Formula	Space group	Method	Result
Au2 Hg1 S2 Se2 Si1	C2	HSE	theoretical least direct gap 2.41 eV; theoretical band gap with spin-orbit coupling 2.19 eV
La1 Ni1 Si1	I41md	r²SCAN	density 6.11 g/cm³; energy above competing phases 26 meV/atom; cohesive energy 5.15 eV/atom; states at Fermi level 0.81 per eV per atom
Ca1 Mo1 O3	Pnma	r²SCAN+U+rVV10	net moment 0.00 μB/atom
Ho4 In1 Se2	Cmcm	r²SCAN+rVV10	energy of formation -1.34 eV/atom